Formula, Space group, System, Theory, Result
CeB2C, R-3m, -, r2SCAN, resistivity times mean free path along worst axis 52.9 ×10⁻¹⁶ Ω m²
trigonal Ba3Bi2, "P-3m1, No. 164", -, r2SCAN+rVV10 shifted to the HSE06 gap, refractive index at long wavelengths 3.22; electronic permittivity 10.3; refractive index at 589 nm 3.58; birefringence at long wavelengths 0.069; birefringence at 589 nm 0.469; onset of direct absorption at 1 per μm 0.89 eV
cubic ScZrFeCo, "F-43m, No. 216", -, r2SCAN, wavelength (dip in reflectance) 510 nm; reflectance (dip in reflectance) 47 %
monoclinic Mg2Mn3CrS8, "C2/m, No. 12", -, r2SCAN, site moments (Cr) -2.70 μB
orthorhombic Pd4SnAs, "Pnma, No. 62", -, r2SCAN, "electrons per atom (filled shells, As 4s) 1.7; band centre from the Fermi level (filled shells, As 4s) -12.02 eV; electrons per atom (filled shells, As 4p) 3.4; band centre from the Fermi level (filled shells, As 4p) -4.98 eV"
orthorhombic GdNiGa4, "Cmcm, No. 63", -, r2SCAN, mean Bader charge (Gd) 1.46 e; mean Bader charge (Ni) -0.74 e; mean Bader charge (Ga) -0.18 e
NiTcI6, P-31m, -, r2SCAN+U+rVV10, volume 34.9 Å³ per atom
triclinic Pd(AsF6)2, "P-1, No. 2", -, r2SCAN+rVV10, elastic constant (C24) 1.8 GPa; elastic constant (C25) 0.6 GPa; elastic constant (C26) -1.3 GPa; elastic constant (C34) -6.4 GPa; elastic constant (C35) 4.0 GPa; elastic constant (C36) -3.0 GPa
monoclinic CaBiO3, "P21/c, No. 14", -, r2SCAN, distance to the next valence band 0.00 eV
tetragonal FrAgO, "I4/mmm, No. 139", -, r2SCAN+rVV10 shifted to the HSE06 gap, calculated onset above band gap 0.59 eV; onset of direct absorption at 10 per μm 3.87 eV; direct absorption at 589 nm 0.00 per μm; efficiency of an ideal solar cell 0.5 μm thick by direct absorption 2.9 %
Bi4InSe7, P-3m1, -, r2SCAN+rVV10, interband ε2 (0.5 eV) 4.5; interband ε2 (0.75 eV) 13; interband ε2 (1 eV) 6.8; interband ε2 (1.25 eV) 7.7; interband ε2 (1.5 eV) 13; interband ε2 (2 eV) 13
IrCuGa2, Cmme, -, r2SCAN, interband ε2 (0.5 eV) 3.4; interband ε2 (0.75 eV) 7.3; interband ε2 (1 eV) 12; interband ε2 (1.25 eV) 17; interband ε2 (1.5 eV) 25; interband ε2 (2 eV) 24
tetragonal Nb2FePt, "P4/mmm, No. 123", -, r2SCAN, site moments (Nb) -0.12 μB; site moments (Fe) 1.93 μB; site moments (Pt) -0.06 μB
HfTiInC, P63mc, -, r2SCAN, quadrupole coupling size (Ti) 12.1 MHz; highest NQR line (Ti) 2.59 MHz; field gradient Vzz (In) -24.9 ×10²¹ V/m²; field gradient's asymmetry (In) 0.00; quadrupole coupling size (In) 466 MHz; highest NQR line (In) 77.6 MHz
NaTl3Os2O9, Cmcm, -, r2SCAN, energy above hull 18 meV/atom; cohesive energy 4.40 eV/atom; density 8.35 g/cm³; formation energy with spin-orbit coupling -1.083 eV/atom
orthorhombic Sr2(PO4)Cl, "Pbcm, No. 57", -, r2SCAN, mean electron effective mass 0.51 electron masses
tetragonal Pd2CuIn, "I4/mmm, No. 139", -, r2SCAN, absorption of a small sphere in water (400 to 700 nm) 24 μm²/μm³; absorption of a small sphere in water (700 to 1350 nm) 5.5 μm²/μm³
FeAlCrO4, C2/c, -, r2SCAN+U, bulk over shear modulus 2.46; longitudinal sound speed 8.08 km/s; transverse sound speed 4.15 km/s; mean sound speed 4.65 km/s; Debye temperature 640 K; minimum lattice thermal conductivity 2.0 W/(m K)
orthorhombic Pd2HfGa, "Pmmn, No. 59", -, r2SCAN, mean Bader basin volume (Pd) 18.3 Å³; mean Bader basin volume (Hf) 13.0 Å³; mean Bader basin volume (Ga) 14.7 Å³
Mg2ZrRh3, P4/mmm, -, r2SCAN, width of hyperbolic range 0.00 eV; mean interband ε2 from 800 to 2500 nm 38
CaIr2, P63/mmc, 193Ir Mössbauer spectrum, r2SCAN, mean isomer shift against Ir metal 1.25 mm/s
YHgPb2, P4/mmm, -, r2SCAN, plasma frequency 6.69 eV; rms Fermi velocity 9.83 ×10⁵ m/s; resistivity times mean free path 11.8 ×10⁻¹⁶ Ω m²; lowest plasma frequency 5.90 eV; highest plasma frequency 7.06 eV; resistivity times mean free path along best axis 10.9 ×10⁻¹⁶ Ω m²
trigonal AcRhTeO6, "P312, No. 149", -, r2SCAN, nearest neighbours (Te–O) 1.94 Å; nearest neighbours (Rh–O) 2.04 Å; nearest neighbours (Ac–O) 2.52 Å
AgHg3SbO6, R-3c, -, r2SCAN, energy above hull 16 meV/atom; cohesive energy 2.91 eV/atom; density 9.08 g/cm³; formation energy with spin-orbit coupling -0.742 eV/atom
Cs4KPu3Cl12, Im-3m, -, r2SCAN+U, volume 36.4 Å³ per atom
cubic Fr2SeCl6, "Fm-3m, No. 225", -, r2SCAN+rVV10 shifted to the HSE06 gap, onset of direct absorption at 10 per μm 3.61 eV; direct absorption at 589 nm 0.00 per μm; efficiency of an ideal solar cell 0.5 μm thick by direct absorption 1.0 %
monoclinic La6Ru3Ag, "P21/m, No. 11", -, r2SCAN, nearest neighbours (La–Ru) 2.68 Å; nearest neighbours (La–Ag) 3.29 Å
rhombohedral NpB2C, "R-3m, No. 166", -, r2SCAN, mean Bader charge (Np) 1.70 e; mean Bader charge (B) 0.34 e; mean Bader charge (C) -2.37 e
tetragonal Ca2Pd3AuAl4, "P-4m2, No. 115", -, r2SCAN, width of hyperbolic range 0.00 eV; mean interband ε2 from 800 to 2500 nm 46
monoclinic LiBa2GeH, "P21/m, No. 11", -, r2SCAN with spin–orbit coupling, valence spin splitting 0.00 meV; valence spin splitting coefficient α 0.00 eV Å; conduction spin splitting 0.00 meV; conduction spin splitting coefficient α 0.00 eV Å
tetragonal Pr2Bi, "I4/mmm, No. 139", -, r2SCAN+rVV10, interband ε2 (0.5 eV) 35; interband ε2 (0.75 eV) 24; interband ε2 (1 eV) 23; interband ε2 (1.25 eV) 17; interband ε2 (1.5 eV) 15; interband ε2 (2 eV) 13
tetragonal Ti4ON, "I41md, No. 109", -, r2SCAN, plasma frequency 3.69 eV; rms Fermi velocity 3.83 ×10⁵ m/s; resistivity times mean free path 14.2 ×10⁻¹⁶ Ω m²; lowest plasma frequency 2.90 eV; highest plasma frequency 4.90 eV; resistivity times mean free path along best axis 8.13 ×10⁻¹⁶ Ω m²